Formula, Space group, Functional, Volume-normalised absorption cross-section of a small spherical particle in water over 400–700 nm [μm²/μm³], Volume-normalised absorption cross-section of a small spherical particle in water over 700–1350 nm [μm²/μm³]
In₅Sb, #189, r²SCAN, 4.7, 1.2
Sr2Ni2Ge, C2/c, r²SCAN, 24, 5.0
Zr₂PI₂, #164, r2SCAN+rVV10, 15, 13
MoP₂, #36, r²SCAN, 6.7, 2.1
CrCl₂F₄, #12, r2SCAN+rVV10, 5.0, 20
Sr₂Ag₄Sn₃Bi, #115, r²SCAN, 22, 6.8
CuAgZnGa, #99, r²SCAN, 9.9, 2.8
SmPtAs, #194, r²SCAN, 15, 5.4
Sr₂LaIn₃, #65, r²SCAN, 22, 6.0
CaAl₅, #191, r²SCAN, 9.0, 2.8
Rh2Al8Ge, C2/m, r²SCAN, 8.4, 3.7
Y₂MgFeC, #123, r²SCAN, 16, 8.0
MgCoAl₃, #62, r²SCAN, 13, 4.4
Mg3Ni2IrIn3, P-62m, r²SCAN, 16, 4.9
MnNi₂Pt, #123, r²SCAN, 11, 5.4
ordered Ba₀.₅Sr₀.₅Pt, #187, r²SCAN, 16, 8.5
SrMgPd₂Si₂, #164, r²SCAN, 33, 3.3
Ca₃Pt₇Zn₂, #166, r²SCAN, 17, 4.8
NbBe₁₂, #139, r²SCAN, 15, 5.5
CaBi₂Cu₂O₄Te₂, #139, r2SCAN+rVV10, 5.0, 22
SrZnAl, #62, r²SCAN, 17, 5.3
Zr2GaC, P63/mmc, r²SCAN, 15, 5.8
Sc₂InP, #166, r²SCAN, 14, 6.8
CaNi2RhGa4, R-3m, r²SCAN, 22, 5.3
SrCu₁₂, #139, r²SCAN, 23, 3.0
Ca₂InSnN, #123, r²SCAN, 19, 5.8
CrSn2, Fddd, r²SCAN, 11, 3.5
BaNiPdSb₂, #119, r²SCAN, 25, 7.8
Ca₂CuSi, #38, r²SCAN, 22, 7.3
FeRuRhSn, F-43m, r²SCAN, 11, 3.6
Au₆InSn, #123, r²SCAN, 22, 2.2
Hf₃Mn₂In, #123, r²SCAN, 7.9, 3.2